DFT results

crystal	system	functional	result
AlN	Sc-for-Al substitution neighboring a Si-for-Al substitution (Sc_Al–Si_Al), charge 0, spin 1/2, about C1 symmetry	hybrid DFT (HSE06)	total net spin on aluminum atoms 0.35 electrons; total net spin on nitrogen atoms 0.27 electrons; total net spin on scandium atoms 0.36 electrons; total net spin on silicon atoms 0.01 electrons
sapphire (Al₂O₃)	Mg-for-Al substitution neighboring a N-for-O substitution (Mg_Al–N_O), charge 0, spin 1, about C1 symmetry	PBEsol on HSE06 geometries	total net spin on aluminum atoms 0.03 electrons; total net spin on magnesium atoms 0.02 electrons; total net spin on nitrogen atoms 1.42 electrons; total net spin on oxygen atoms 0.53 electrons